Computed values

* orthorhombic TiIrSi (titanium iridium silicide) in Pnma, under 5 GPa: PBEsol+DMFT computed band gap 0.00 eV
* trigonal SnMo2S3Se3 in P3m1: LDA computed band gap 0.00 eV
* triclinic V3Se4 (vanadium selenide) in P-1, uniaxial strain ε = -0.75% along [001]: r²SCAN (remark: doubtful: it relaxed to a cell whose proportions differ from the given one's by over 8%) computed band gap 0.06 eV
* Ti3Te in Pm-3n, +1% uniaxial strain along [001]: HSE06 computed band gap 0.00 eV
* orthorhombic intermetallic BaCaZnBi2 in Cmc2_1: optB88-vdW (remark: doubtful: the gap is so narrow that the bands may be crossed or inverted) computed band gap 0.08 eV
* Zr2Ti5C3N4 in R3m, +2.4% biaxial strain in the (0001) plane, other dimensions held: r²SCAN computed band gap 0.00 eV
* monoclinic GaBiS (gallium bismuth sulfide) in C2/m, -0.5% isotropic strain within the (100) plane: HSE06+D3 computed band gap 0.72 eV
* rhombohedral Cu2MoI6 (copper molybdenum iodide) in R-3: HSE06 computed band gap 0.00 eV
* orthorhombic NbTa2Ge2Si4 in Fmm2: vdW-DF3-opt1 computed band gap 0.00 eV
* hexagonal Fe4ZnGaN2 (iron zinc gallium nitride) in P-6m2: PBEsol (remark: doubtful: it relaxed to a cell whose proportions differ from the given one's by over 8%) computed band gap 0.00 eV
* CuCd2GaS4 in I-42m, -1.5% uniaxial strain along [001], other dimensions held: HSE06 computed band gap 1.98 eV
* VCr2CoRh4 in I4/mmm, at 1.5 GPa: r²SCAN (remark: doubtful) computed band gap 0.00 eV
* rhombohedral CsAgF6 (cesium silver fluoride) in R-3: HSE06 computed band gap 3.97 eV
* trigonal W2V2S5Te3 in P3m1, lattice parameters set to W2Mo2S5Te3 values: HSE06+D3(BJ) computed band gap 0.00 eV
* B8 BaO, -0.8% isotropic strain within the (11-20) plane: r2SCAN+rVV10 computed band gap 2.85 eV [experiment: unstrained BaO (Fm-3m): band gap = 4.2 eV (single crystal)]
* tetragonal intermetallic HfNi8 in I4/mmm: PBEsol+DMFT computed band gap 0.00 eV